Simulation summary

| crystal | case | functional | remark | result |
|---|---|---|---|---|
| Rh_3/SiO2(101) (α-cristobalite, 2.4 OSiMe3 nm⁻², 2.4 OH nm⁻²) | lowest-lying isomer found, unreacted with the support | PBEsol | the same calculation in r2SCAN+rVV10 missed its lab check; an atom lies within the surface; may include a change of the surface itself; rests on an intact structure that is metastable against reacting with the surface; a cluster changed between flat and heaped in this method; the flat form isn't level | energy gain per atom on clustering of isolated adatoms (positive if clustering is favorable) 0.73 eV; reaction energy for cluster(N) → cluster(N−1) + isolated adatom, all adsorbed 0.90 eV |
| Ir_3 cluster on the clean TaC(100) surface | lowest-lying isomer found, unreacted with the support | r2SCAN+rVV10 | this method missed its lab check | energy gain per atom on clustering of isolated adatoms (positive if clustering is favorable) 0.73 eV; reaction energy for cluster(N) → cluster(N−1) + isolated adatom, all adsorbed 1.10 eV; energy per metal atom referenced to the bulk phase of the metal 1.17 eV; per-atom atomization energy of the supported cluster, to free atoms and the bare surface 6.41 eV |
| a 4-atom Ru cluster on bare NiAl(110) | lowest form found, unreacted with the surface | RPBE | the same calculation in r2SCAN+rVV10 missed its lab check | energy gain per atom on clustering of isolated adatoms (positive if clustering is favorable) 0.74 eV; reaction energy for cluster(N) → cluster(N−1) + isolated adatom, all adsorbed 1.78 eV; energy per metal atom referenced to the bulk phase of the metal 1.34 eV; per-atom atomization energy of the supported cluster, to free atoms and the bare surface 4.64 eV; E_frag (2 + 2 atoms, fragments adsorbed) 1.52 eV |
| Cu_3 on bare Si(100)-p(2×2) with tilted (buckled) dimers | lowest-lying isomer found, unreacted with the support | PBEsol | the same calculation in r2SCAN+rVV10 missed its lab check | energy gain per atom on clustering of isolated adatoms (positive if clustering is favorable) 0.22 eV; energy per metal atom referenced to the bulk phase of the metal 0.55 eV; per-atom atomization energy of the supported cluster, to free atoms and the bare surface 3.53 eV |
| a 3-atom Co cluster on bare RuO2(110) | lowest form found, unreacted with the surface | PBEsol | the same calculation in r2SCAN+rVV10 missed its lab check; rests on an intact structure that is metastable against reacting with the surface; the slab's magnetism may be an artefact | energy gain per atom on clustering of isolated adatoms (positive if clustering is favorable) 0.51 eV; reaction energy for cluster(N) → cluster(N−1) + isolated adatom, all adsorbed 1.14 eV; energy per metal atom referenced to the bulk phase of the metal 1.28 eV; per-atom atomization energy of the supported cluster, to free atoms and the bare surface 4.54 eV |
| cluster of 6 Ru atoms on the clean β-Si3N4(0001) surface | lowest-lying isomer found, unreacted with the support | rev-vdW-DF2 | the same calculation in r2SCAN+rVV10 missed its lab check; the surface is metastable, as it has a lower form | energy gain per atom on clustering of isolated adatoms (positive if clustering is favorable) 0.28 eV; reaction energy for cluster(N) → cluster(N−1) + isolated adatom, all adsorbed 0.21 eV; energy per metal atom referenced to the bulk phase of the metal 1.31 eV; per-atom atomization energy of the supported cluster, to free atoms and the bare surface 5.85 eV; E_frag (4 + 2 atoms, fragments adsorbed) -0.45 eV; E_frag (3 + 3 atoms, fragments adsorbed) -1.26 eV |
| Ru_6 cluster on an h-BN monolayer | lowest-lying isomer found, unreacted with the support | rev-vdW-DF2 | the same calculation in r2SCAN+rVV10 missed its lab check | energy gain per atom on clustering of isolated adatoms (positive if clustering is favorable) 3.00 eV; reaction energy for cluster(N) → cluster(N−1) + isolated adatom, all adsorbed 4.07 eV; energy per metal atom referenced to the bulk phase of the metal 2.97 eV; per-atom atomization energy of the supported cluster, to free atoms and the bare surface 4.19 eV; E_frag (4 + 2 atoms, fragments adsorbed) 6.17 eV; E_frag (3 + 3 atoms, fragments adsorbed) 6.59 eV |
| a 4-atom Au cluster on bare TiN(111), ending in Ti | lowest form found, unreacted with the surface | PBEsol | the same calculation in r2SCAN+rVV10 missed its lab check; the program warned about an electronic state; the slab's magnetism may be an artefact | energy gain per atom on clustering of isolated adatoms (positive if clustering is favorable) 0.08 eV; reaction energy for cluster(N) → cluster(N−1) + isolated adatom, all adsorbed 0.11 eV |
| clean Ta-terminated θ-TaN(0001) surface with an adsorbed Rh_3 cluster | lowest-lying isomer found, unreacted with the support | PBEsol | the same calculation in r2SCAN+rVV10 missed its lab check | energy gain per atom on clustering of isolated adatoms (positive if clustering is favorable) -0.02 eV; reaction energy for cluster(N) → cluster(N−1) + isolated adatom, all adsorbed 0.04 eV; energy per metal atom referenced to the bulk phase of the metal -0.84 eV; per-atom atomization energy of the supported cluster, to free atoms and the bare surface 7.51 eV |
| 3-atom magnesium cluster on the (111) surface of copper | lowest-lying isomer found, unreacted with the support | RPBE | the same calculation in r2SCAN+rVV10 missed its lab check | energy gain per atom on clustering of isolated adatoms (positive if clustering is favorable) 0.00 eV; reaction energy for cluster(N) → cluster(N−1) + isolated adatom, all adsorbed 0.09 eV; energy per metal atom referenced to the bulk phase of the metal -0.01 eV; per-atom atomization energy of the supported cluster, to free atoms and the bare surface 1.34 eV |
| a 5-atom Sb cluster on graphene | lowest form found, unreacted with the surface | rev-vdW-DF2 | the same calculation in r2SCAN+rVV10 missed its lab check | energy gain per atom on clustering of isolated adatoms (positive if clustering is favorable) 2.20 eV; reaction energy for cluster(N) → cluster(N−1) + isolated adatom, all adsorbed 1.56 eV; per-atom atomization energy of the supported cluster, to free atoms and the bare surface 2.38 eV; E_frag (3 + 2 atoms, fragments adsorbed) 2.10 eV |
| Ni_4/(2×2)-O/Ru(0001) (θ_O = 0.25 ML, O at hcp sites) | lowest-lying isomer found, unreacted with the support | r2SCAN+rVV10 | this method missed its lab check; rests on an intact structure that is metastable against reacting with the surface; the program warned about an electronic state; the slab's magnetism may be an artefact | energy gain per atom on clustering of isolated adatoms (positive if clustering is favorable) 0.63 eV; reaction energy for cluster(N) → cluster(N−1) + isolated adatom, all adsorbed 0.79 eV; energy per metal atom referenced to the bulk phase of the metal 0.76 eV; per-atom atomization energy of the supported cluster, to free atoms and the bare surface 4.09 eV; E_frag (2 + 2 atoms, fragments adsorbed) 1.39 eV |
| Sb_5 cluster on the clean GaN(10-10) surface | lowest-lying isomer found, unreacted with the support | r2SCAN+rVV10 | this method missed its lab check; a larger cell may hold a lower, longer shape | energy gain per atom on clustering of isolated adatoms (positive if clustering is favorable) 0.98 eV; reaction energy for cluster(N) → cluster(N−1) + isolated adatom, all adsorbed 1.12 eV; per-atom atomization energy of the supported cluster, to free atoms and the bare surface 3.34 eV; E_frag (3 + 2 atoms, fragments adsorbed) 1.46 eV |
| 5-atom iridium cluster on the (111) surface of platinum | lowest-lying isomer found, unreacted with the support | PBEsol | the same calculation in r2SCAN+rVV10 missed its lab check | energy gain per atom on clustering of isolated adatoms (positive if clustering is favorable) 1.20 eV; reaction energy for cluster(N) → cluster(N−1) + isolated adatom, all adsorbed 1.72 eV; energy per metal atom referenced to the bulk phase of the metal 1.60 eV; per-atom atomization energy of the supported cluster, to free atoms and the bare surface 6.78 eV; E_frag (3 + 2 atoms, fragments adsorbed) 2.07 eV |
| Cu_5 on bare Ge(100)-p(2×2) with tilted (buckled) dimers | lowest-lying isomer found, unreacted with the support | r2SCAN+rVV10 | this method missed its lab check; an atom lies within the surface; may include a change of the surface itself; includes the cost of raising sunken adatoms to the surface | energy gain per atom on clustering of isolated adatoms (positive if clustering is favorable) 0.36 eV; reaction energy for cluster(N) → cluster(N−1) + isolated adatom, all adsorbed 0.43 eV |
| 3-atom platinum cluster on the (0001) surface of cobalt | lowest-lying isomer found, unreacted with the support | r2SCAN+rVV10 | this method missed its lab check; a cluster changed between flat and heaped in this method | energy gain per atom on clustering of isolated adatoms (positive if clustering is favorable) 0.35 eV; reaction energy for cluster(N) → cluster(N−1) + isolated adatom, all adsorbed 0.70 eV; energy per metal atom referenced to the bulk phase of the metal 0.38 eV; per-atom atomization energy of the supported cluster, to free atoms and the bare surface 5.73 eV |
| a 6-atom In cluster on monolayer MoS2 | lowest form found, unreacted with the surface | PBEsol | the same calculation in r2SCAN+rVV10 missed its lab check; a larger cell may hold a lower, longer shape | energy gain per atom on clustering of isolated adatoms (positive if clustering is favorable) 0.64 eV; reaction energy for cluster(N) → cluster(N−1) + isolated adatom, all adsorbed 1.07 eV; per-atom atomization energy of the supported cluster, to free atoms and the bare surface 1.94 eV; E_frag (4 + 2 atoms, fragments adsorbed) 1.34 eV; E_frag (3 + 3 atoms, fragments adsorbed) 1.93 eV |
| cluster of 6 Co atoms on a WSe2 monolayer | lowest-lying isomer found, unreacted with the support | rev-vdW-DF2 | the same calculation in r2SCAN+rVV10 missed its lab check; rests on an intact structure that is metastable against reacting with the surface | energy gain per atom on clustering of isolated adatoms (positive if clustering is favorable) 1.04 eV; reaction energy for cluster(N) → cluster(N−1) + isolated adatom, all adsorbed 2.02 eV; energy per metal atom referenced to the bulk phase of the metal 2.05 eV; per-atom atomization energy of the supported cluster, to free atoms and the bare surface 3.12 eV; E_frag (4 + 2 atoms, fragments adsorbed) 2.17 eV; E_frag (3 + 3 atoms, fragments adsorbed) 3.07 eV |
| cluster of 2 rhodium atoms on the tungsten (110) surface with half a monolayer of oxygen ordered (2×1) in threefold hollow sites | lowest-energy structure found, surface reactions included | r2SCAN+rVV10 | this method missed its lab check; it reacts with the surface, and a lower structure may well be missing | energy gain per atom on clustering of isolated adatoms (positive if clustering is favorable) 0.01 eV; energy per metal atom referenced to the bulk phase of the metal 0.66 eV; per-atom atomization energy of the supported cluster, to free atoms and the bare surface 5.13 eV |
| a 4-atom Bi cluster on bare α-Al2O3(0001) | lowest form found, unreacted with the surface | r2SCAN+rVV10 | this method missed its lab check | energy gain per atom on clustering of isolated adatoms (positive if clustering is favorable) 1.39 eV; reaction energy for cluster(N) → cluster(N−1) + isolated adatom, all adsorbed 1.89 eV; per-atom atomization energy of the supported cluster, to free atoms and the bare surface 2.28 eV; E_frag (2 + 2 atoms, fragments adsorbed) 1.84 eV |
| 3-atom palladium cluster on the (110) surface of tantalum | lowest-lying isomer found, unreacted with the support | r2SCAN+rVV10 | this method missed its lab check | energy gain per atom on clustering of isolated adatoms (positive if clustering is favorable) 0.03 eV; reaction energy for cluster(N) → cluster(N−1) + isolated adatom, all adsorbed 0.07 eV; per-atom atomization energy of the supported cluster, to free atoms and the bare surface 5.49 eV |
| 5-atom Ru nanocluster on the clean (10-10) face of wurtzite-type ZnO | lowest-lying isomer found, unreacted with the support | r2SCAN+rVV10 | this method missed its lab check; rests on an intact structure that is metastable against reacting with the surface | energy gain per atom on clustering of isolated adatoms (positive if clustering is favorable) 1.81 eV; reaction energy for cluster(N) → cluster(N−1) + isolated adatom, all adsorbed 2.59 eV; E_frag (3 + 2 atoms, fragments adsorbed) 2.46 eV |
| a 5-atom In cluster on bare MgO(100) | lowest form found, unreacted with the surface | rev-vdW-DF2 | the same calculation in r2SCAN+rVV10 missed its lab check | energy gain per atom on clustering of isolated adatoms (positive if clustering is favorable) 1.01 eV; reaction energy for cluster(N) → cluster(N−1) + isolated adatom, all adsorbed 0.80 eV; per-atom atomization energy of the supported cluster, to free atoms and the bare surface 1.72 eV; E_frag (3 + 2 atoms, fragments adsorbed) 1.60 eV |
| a 2-atom Ti cluster on monolayer 1T-HfS2 | lowest form found, unreacted with the surface | HSE06+D3(BJ)//r2SCAN+rVV10 | the same calculation in r2SCAN+rVV10 missed its lab check | energy gain per atom on clustering of isolated adatoms (positive if clustering is favorable) -0.09 eV; reaction energy for cluster(N) → cluster(N−1) + isolated adatom, all adsorbed -0.19 eV; per-atom atomization energy of the supported cluster, to free atoms and the bare surface 3.90 eV |